Computed values

compound & symmetry & theory & remark & computed energy gap [eV] & measured \\
\hline
SrCa2F6 & I4/mmm & r²SCAN & - & 7.72 & - \\
Ruddlesden-Popper Ba2SnO4 & I4/mmm & HSE & - & 4.44 & - \\
HfTeO5 & P21/c & HSE & - & 4.16 & - \\
Cd4GeSe6 & Cc & HSE & - & 1.66 & band gap 1.77 eV (single crystal, direct, photocurrent quantum yield spectra) \\
Nd2InTe & Fm-3m & HSE & 4f levels left out & 0.00 & - \\
SrGaSiH & P3m1 & r²SCAN & - & 0.70 & - \\
Nd4Ti3SnO14 & R-3m & HSE & 4f levels left out & 4.72 & - \\
In3AsSe6 & P-1 & HSE & - & 1.42 & - \\